sodium pyrosulfate (Na2S2O7) (C2, no. 5); DFT-PBE; net spin moment 0.00 μB per atom
Ba2LuBiO6 (Fm-3m); DFT-PBE; net spin moment 0.00 μB per atom
KAg2BaTe4 (I4mm, no. 107); r²SCAN+rVV10; rigidity modulus 16 GPa; Young's modulus E 42 GPa
copper(I) tetracyanoborate (CuBC4N4) (P-43m, no. 215); r²SCAN+rVV10; E_f 0.22 eV atom⁻¹